Simulation summary

r2SCAN run on Ir4Cd4AlB (C2/m) finished: ρ = 12.59 g/cm3, average nearest-neighbor distance = 2.397 angstrom, length of lattice vector a = 6.557 angstrom, unit cell dimension b = 8.600 angstrom, c lattice constant = 6.554 angstrom, lattice parameter β (conventional cell) = 116.3 °
r2SCAN run on orthorhombic Mg2GeSi (Amm2, no. 38) finished: ρ = 3.245 g/cm3, average nearest-neighbor distance = 2.617 angstrom, length of lattice vector a = 3.709 angstrom, unit cell dimension b = 4.089 angstrom, c lattice constant = 10.08 angstrom, mean distance d_avg of the 9 nearest atoms from the Ge site = 2.797 angstrom